Calculated properties

At the DFT (r2SCAN) level, Li$_{2}$PdO$_{2}$ (Immm) shows a formation energy of -1.50 eV per atom.
At the DFT (LDA) level, Y$_{2}$CuGa$_{8}$ (P4/mmm) (uniaxial strain ε = -0.5% along [100]) shows a density of states within about 0.4 eV of the Fermi level of 0.372 states/eV per atom.
At the PW91 level, MnCo$_{2}$NiAl$_{4}$ (Cmmm) (remark: doubtful: it includes the strain energy of another functional's geometry) shows a formation energy of -0.54 eV per atom.
At the LAK level, PtPdNi$_{2}$Si$_{4}$ (Pm) (biaxially strained by +2% in the (010) plane, cell otherwise fixed) shows a density of states within about 0.2 eV of the Fermi level of 0.316 states/eV per atom.